tetragonal Ti2Pt2GaBi (I-42d, #122) by r²SCAN → electron effective mass in the ab plane 0.75 mₑ, electron effective mass along c 2.8 mₑ
ZnTiAs2O6 (Pm) by r²SCAN → electron m* at 10° relative to the a axis 2.4 mₑ, electron effective mass me* along the b direction 3.8 mₑ, electron effective mass me* at 10° from the (001) normal 5.1 mₑ
monoclinic SrSi(PO4)2 (C2/m, #12) by r²SCAN → electron m* at 17° relative to the a axis 0.56 mₑ, effective electron mass m*e (⊥ to that direction) 0.50 mₑ
tetragonal PbBiO2I (I4mm, #107) by r²SCAN → electron effective mass in the ab plane 0.26 mₑ, electron effective mass along c 2.4 mₑ
orthorhombic K2ReN3 (Cmcm, #63) by r²SCAN → electron effective mass along c 0.18 mₑ, electron effective mass me* along the b direction 1.6 mₑ, effective mass of electrons along the crystallographic a axis 29 mₑ
trigonal BaTiPoO6 (P-31c, #163) by r²SCAN → electron effective mass in the ab plane 0.53 mₑ, electron effective mass along c 8.6 mₑ
NaCuMnTe2 (P3m1) by r²SCAN+rVV10 → electron effective mass in the ab plane 1.6 mₑ, electron effective mass along c 4.2 mₑ
tetragonal PbCuSF (P4/nmm, #129) by r²SCAN → electron effective mass in the ab plane 0.47 mₑ, electron effective mass along c 1.8 mₑ
triclinic RbAgBr6 (P-1, #2) by r²SCAN+rVV10 → electron effective mass along a direction 18° from [11−1] 0.13 mₑ, electron effective mass along a direction 17° from [011] 3.5 mₑ
tetragonal FeGa2S4 (I-4, #82) by r²SCAN → electron effective mass in the ab plane 8.7 mₑ, electron effective mass along c 2.7 mₑ
triclinic C12H9NO3S2 (P-1, #2) by r²SCAN+rVV10 → electron effective mass along a direction 15° from [110] 2.8 mₑ, electron effective mass along a direction 14° from [1−10] 6.1 mₑ, electron effective mass me* at 8° from the (001) normal 22 mₑ
monoclinic Lu(TeO3)F (P2_1/m, #11) by r²SCAN → electron effective mass me* along the b direction 1.0 mₑ, electron effective mass along a direction 24° from [101] 1.2 mₑ, [10−1]-direction electron mass 4.6 mₑ
BaIn2P2 (P21/m) by r²SCAN+rVV10 → electron effective mass me* along the b direction 0.13 mₑ, effective mass of electrons along the crystallographic a axis 0.31 mₑ, out-of-plane (⊥ ab) electron effective mass m* 10 mₑ
monoclinic CsRbVSe3 (C2/m, #12) by r²SCAN+rVV10 → mn* at 19° to the bc-plane normal 2.2 mₑ, electron mass 19° off the c-axis 6.0 mₑ, electron effective mass me* along the b direction 10 mₑ
triclinic C9H5ClN2O2 (P-1, #2) by r²SCAN+rVV10 → electron mass 11° off the c-axis 8.1 mₑ, electron effective mass along a direction 23° from [110] 23 mₑ, electron effective mass along a direction 11° from [1−10] 41 mₑ
monoclinic CsNb2PS10 (Pc, #7) by r²SCAN+rVV10 → mn* at 3° to the bc-plane normal 4.1 mₑ, electron effective mass me* along the b direction 5.4 mₑ, electron mass 3° off the c-axis 11 mₑ
triclinic C28H24Cd2N6O12 (P-1, #2) by r²SCAN+rVV10 → effective electron mass at 19° to the b* axis 4.5 mₑ, electron m* at 6° relative to the a axis 14 mₑ
triclinic C12H22O6Zn (P-1, #2) by r²SCAN+rVV10 → electron effective mass along a direction 18° from [1−10] 2.0 mₑ, electron mass 12° off the c-axis 6.5 mₑ, electron m* at 30° relative to the a axis 16 mₑ
KUO3Br (Cmcm) by r²SCAN → electron effective mass along c 6.6 mₑ
tetragonal (NH4)2VO(P2O7) (P4bm, #100) by r²SCAN+U+rVV10 → electron effective mass in the ab plane 19 mₑ
tetragonal CuCdRhF6 (P4_2nm, #102) by r²SCAN → electron effective mass in the ab plane 1.3 mₑ, electron effective mass along c 34 mₑ
monoclinic La2ZnSe4 (P2_1/m, #11) by r²SCAN+rVV10 → mn* at 3° to the bc-plane normal 0.35 mₑ, electron mass 3° off the c-axis 0.41 mₑ, electron effective mass me* along the b direction 0.48 mₑ
monoclinic PbZrGeO5 (C2/c, #15) by r²SCAN → electron effective mass me* at 6° from the (001) normal 0.67 mₑ, electron m* at 6° relative to the a axis 1.0 mₑ, electron effective mass me* along the b direction 5.2 mₑ
orthorhombic YScCmSbO7 (Imma, #74) by r²SCAN → electron effective mass along c 0.50 mₑ, effective mass of electrons along the crystallographic a axis 0.58 mₑ, electron effective mass me* along the b direction 0.60 mₑ